First-principles data

LiMgPtCd (space group F-43m, no. 216) by r2SCAN+rVV10 -> shear modulus 21 GPa, elastic modulus (E) 59 GPa
CaNiCo2O6 (space group C2/m, no. 12) by DFT-r2SCAN -> mass density 4.71 g/cc, formation energy ΔE_cp relative to the most competing phases -23 meV per atom, cohesion energy 5.02 eV/atom
LiAlW2Si3N8 (space group P63/mmc, no. 194) by DFT-r2SCAN -> atomic volume 10.5 A^3/atom
CoBeAl3 (space group Cmcm) by DFT-r2SCAN -> formation energy -0.26 eV/atom
wurtzite InSb (space group P63mc) by r2SCAN with spin-orbit coupling -> E_inv (r2SCAN, negative for inverted bands) -0.18 eV
NbSI3 (space group Pna21, no. 33) by r2SCAN+D4 -> net magnetic moment μ 0.00 Bohr magnetons per atom
PbGe3O8 (space group P-3m1, no. 164) by DFT-r2SCAN -> formation energy -1.53 eV/atom
RbBiO2 (space group Pbcn, no. 60) by r2SCAN+rVV10 -> mass density 6.67 g/cc, formation energy ΔE_cp relative to the most competing phases 59 meV per atom, cohesion energy 3.72 eV/atom
Gd5Y3O12 (space group I212121) by DFT-HSE06 -> calculated electronic band gap 5.30 eV
Ca2AgNi2V2O8(AsO4) (space group P21/c, no. 14) by r2SCAN+U -> formation energy -2.14 eV/atom
(01-12) Cu3Au3Ta2Te8 surface (space group R3m, no. 160) by DFT-r2SCAN -> surface formation energy 0.36 J/m^2
MgAlRhO4 (space group Imma, no. 74) by DFT-r2SCAN -> ε_elec from r2SCAN 4.30
MgZn3O4 (space group P-43m) by DFT-r2SCAN -> shear modulus 43 GPa, elastic modulus (E) 118 GPa
Cs2Te3 (space group Cmc21) by DFT-PBEsol -> mass density 5.07 g/cc, formation energy ΔE_cp relative to the most competing phases 14 meV per atom
PtTe5 (space group P-3m1) by r2SCAN+rVV10 -> second-highest principal plasma energy divided by the highest 1, planar-surface α_s 29 %, daylight transmittance at a film thickness of 10 nm 13 %, −ε_1/ε_2 at 532 nm 0.62, reflectivity at 532 nm 71 %, variation of reflectance R with polarisation at 532 nm 3 points
ScAg4 (space group I4/m) by DFT-r2SCAN -> net magnetic moment μ 0.00 Bohr magnetons per atom